compound, case, theory, remark, zero-point contribution to the activation barrier measured from the adsorbed reactant [eV], vibrational zero-point correction to the saddle-point energy relative to the infinitely separated reactants [eV], ZPE(adsorbed reactant state) − ZPE(separated reactants) [eV], zero-point energy correction to the reaction energy from separated reactants to separated products [eV]
amorphous SiO₂ with 1.4 × 10¹⁴ free OH groups/cm², "etch step (*O)Si(OH)3 + H2O(g) → *OH + Si(OH)4(g) (H2O breaking the last Si-O back bond; once the site has reacted with 2 H2O), reacting Si initially has O nearest neighbors at 1.62, 1.63, 1.63 and 1.64 Å and loses its bond to the one at 1.64 Å, 1.45 nm² cell", r2SCAN+rVV10, "one patch of a glass that a learned potential made; one site of one small amorphous model; the surface is metastable, as it has a lower form", -0.10, 0.06, 0.16, 0.01